PBEsol gives CoIn2 [I4/mcm, No. 140] a lowest optical phonon at the zone centre (negative if imaginary) of 42.88 cm⁻¹. r2SCAN predicts that Ba2Ga2O5 [C2/m, No. 12] has a mean electron mass of 0.37 m_e. HSE06 predicts that a (0001)-oriented Ni6Zn8Ga surface [R-3, No. 148] (9.7 Å thick film) (remark: doubtful: it includes the strain energy of another functional's geometry) has a surface energy of 1.21 J/m2. TPSS predicts that La3CuAl3Si2 [P-62m, No. 189] has a density of states within about 0.4 eV of the Fermi level of 0.467 states/eV per atom. r²SCAN+rVV10 gives tin replacing aluminum (Sn_Al) (site 2 of 2) in Ga4Al3As7 [P1, No. 1] (1/6 substitution) (remark: doubtful: it includes the strain energy of another functional's geometry) a substitution energy of 2.06 eV. PET-OMat-S (machine-learned potential) predicts that a neutral rhodium vacancy (V_Rh) (4-fold site) in CaRh2Ge2 [P4/nmm, No. 129] (30-atom supercell, referenced to the pure elements) has a defect formation energy of 1.80 eV. PBEsol+SOC predicts that iron replacing molybdenum (Fe_Mo) in MoCu2Al6 [P-3m1, No. 164] (1/4 substitution) has a density of states within about 0.4 eV of the Fermi level of 0.444 states/eV per atom, a net spin moment of the cell of 2.619 μB, a largest spin moment on one atom of 2.020 μB and a largest orbital moment on one atom, in size of 0.045 μB. HSE06 gives a (001)-oriented RhAsS surface [P213, No. 198] (14.4 Å thick film) a surface energy of 1.24 J/m2. PBEsol predicts that a thin (100)-oriented layer of CrP (thickness ≈ 9 Å, Mn substituted for the outermost Cr) has a work function of 4.57 eV. HSE06 gives lead replacing indium (Pb_In) (4-fold site) in MgLa2Zn4In3 [C222, No. 21] (1/9 substitution) a substitution energy of 0.15 eV. HSE06 gives MnCu3Al6 [P3m1, No. 156] a net moment of 0.24 μB/atom. r²SCAN+SOC predicts that a two-dimensional crystal of TaPtSe3Te [Cm, No. 8] (1L nanosheet) (remark: doubtful) has a work function of 4.33 eV. HSE06 gives arsenic replacing selenium (As_Se) (next to 1 Cu and 1 Nb) in KCu2NbSe4 [Pm, No. 6] (1/16 substitution) a substitution energy of 2.10 eV. r2SCAN predicts that W2RuPt [I4/mmm, No. 139] has a lattice constant a of 3.902 Å and a lattice constant c of 7.847 Å. PBEsol predicts that a (101)-oriented Ti4VGe3 surface [I4/mcm, No. 140] (4.4 Å thick film) has a work function of 3.97 eV. LDA gives Cl substituting for S in a sheet of SrS2O6 (25% Cl) a net spin moment of the cell of 1 μB and a largest spin moment on one atom of 0.143 μB. r2SCAN gives In11SnSe12 [Cm, No. 8] a density of states within about 0.4 eV of the Fermi level of 0.158 states/eV per atom. mBEEF predicts that a neutral O interstitial in La2H5 [I41/amd] (28-atom cell, H-rich) (remark: doubtful: it includes the strain energy of another functional's geometry) has a defect formation energy of -5.63 eV. PBEsol predicts that a (110)-oriented Fe5Pt2Pd2Ni surface [P4mm, No. 99] (3.7 Å thick film) has a work function of 4.93 eV. PET-OMat-S (machine-learned potential) predicts that IrSiTe [P21/c, No. 14] has a volume of 19.7 Å³/atom. PBEsol gives Y3RuNi2 [P4/mmm] a volume of 18.6 Å³/atom. r2SCAN gives a neutral N vacancy in Zr6CN2 [P-31m] (27-atom cell) a mean outward shift of the defect site's first shell of neighbours of 0.080 Å and a largest shift of a host atom of 0.080 Å. r2SCAN gives the (001) surface of AgAs2 [P21/c] (15.4 Å film) a calculated band gap of 0.15 eV. TASK gives the (010) surface of HNiOCl [R3m] (9.7 Å film) a largest spin moment on one atom of 1.661 μB. PBEsol gives a (100)-oriented TaCo2Al5 surface [I4/mmm, No. 139] (9.7 Å thick film) a calculated band gap of 0.00 eV. HSE03 predicts that the (110) surface of Mn2GaGe [I4mm] (3.8 Å film) has a density of states within about 0.2 eV of the Fermi level of 0.414 states/eV per atom, a spin polarisation near the Fermi level of -5.73 % and a largest spin moment on one atom of 4.264 μB. PBEsol predicts that a (100)-oriented Be4B surface [P4/nmm, No. 129] (6.7 Å thick film) has a density of states within about 0.2 eV of the Fermi level of 0.185 states/eV per atom. HSE06 predicts that a neutral antimony vacancy (V_Sb) (next to 2 Al and 4 In) in ordered In0.75Al0.25Sb [P-1, No. 2] (32-atom supercell, referenced to the pure elements) (remark: doubtful: it includes the strain energy of another functional's geometry) has a defect formation energy of 0.19 eV. LDA predicts that Ca3Cu2O4Br2 [I4/mmm, No. 139] has a density of states within about 0.4 eV of the Fermi level of 0.150 states/eV per atom. PET-OMat-S (machine-learned potential) gives a neutral manganese vacancy (V_Mn) (next to 6 Co and 6 Ni) in Mn3Co4Ni5 [Amm2, No. 38] (24-atom supercell, referenced to the pure elements) a defect formation energy of 2.04 eV. SevenNet-l3i5 (machine-learned potential) predicts that CaLaZn [I4mm, No. 107] has a lowest optical phonon at the zone centre (negative if imaginary) of 80.77 cm⁻¹. PBEsol gives the (110) surface of PuSb [Fm-3m] (10.9 Å film) a mean distance to the nearest neighbour of 3.040 Å, a distance between the film's outermost nuclei of 8.814 Å and a shortest distance between two atoms of 2.999 Å.